With PBEsol, we obtain for a sheet of HfZrSnSe6 an electron affinity (EA) of 5.34 eV.
With PBE, we obtain for a 2D form of rhombohedral MoPBr (No. 160) (2 layers thick) a N(E) within ~0.2 eV of E$_{F}$ of 0.516 states/eV per atom.